{"compound": "Mg2MoB6", "space_group": "P6/mmm", "system": "(11-21)-oriented surface, outermost layer 3 B, subsurface Mg2Mo", "method": "DFT (r2SCAN)", "direction-averaged surface stress (tensile positive) [N/m]": 2.3}
{"compound": "LaMgPd2Ge2", "space_group": "P-3m1", "system": "(0001)-oriented surface, outermost layer a half-occupied layer of La, subsurface Ge", "method": "DFT (r2SCAN)", "direction-averaged surface stress (tensile positive) [N/m]": 0.1}
{"compound": "Gd2Au2Sn", "space_group": "P4/mbm", "system": "(110) surface, ending in half a plane of Sn over Gd", "method": "DFT (r2SCAN)", "direction-averaged surface stress (tensile positive) [N/m]": 0.3}
{"compound": "Sc6In2O", "space_group": "Fm-3m", "system": "(111)-oriented surface, outermost layer a half-occupied layer of O, subsurface Sc3In", "method": "DFT (r2SCAN)", "direction-averaged surface stress (tensile positive) [N/m]": 0.1}
{"compound": "MnSn2", "space_group": "I4/mcm", "system": "(100)-oriented surface, outermost layer Sn, subsurface Mn", "method": "DFT (r2SCAN)", "direction-averaged surface stress (tensile positive) [N/m]": 0.3}
{"compound": "PrRu2P2", "space_group": "I4/mmm", "system": "(001)-oriented surface, outermost layer a half-occupied layer of Pr, subsurface P", "method": "DFT (r2SCAN)", "direction-averaged surface stress (tensile positive) [N/m]": 0.5}
{"compound": "ErBi2O4Br", "space_group": "P4/mmm", "system": "(102) surface, ending in O over O and Bi", "method": "DFT (r2SCAN)", "remark": "4f levels left out", "direction-averaged surface stress (tensile positive) [N/m]": 1.0}
{"compound": "Ag2PdSnF8", "space_group": "P-1", "system": "(010)-oriented surface, outermost layer Ag, subsurface F", "method": "DFT (r2SCAN)", "direction-averaged surface stress (tensile positive) [N/m]": -0.4}
{"compound": "CaPd2Si2", "space_group": "I4/mmm", "system": "(103) surface, ending in Pd over Si", "method": "DFT (r2SCAN)", "direction-averaged surface stress (tensile positive) [N/m]": 0.3}
{"compound": "HgCdTe2", "space_group": "Cm", "system": "(010) surface, ending in HgCdTe2 over HgCdTe2", "method": "r2SCAN+rVV10", "direction-averaged surface stress (tensile positive) [N/m]": 0.3}
{"compound": "HoTi2Ga4", "space_group": "I4/mmm", "system": "(100)-oriented surface, outermost layer 2 Ga, subsurface HoTi2", "method": "DFT (r2SCAN)", "direction-averaged surface stress (tensile positive) [N/m]": 2.5}
{"compound": "L12 Ni3Sn", "space_group": "Pm-3m", "system": "(110) surface, ending in half a plane of Ni over NiSn", "method": "DFT (r2SCAN)", "direction-averaged surface stress (tensile positive) [N/m]": 1.6}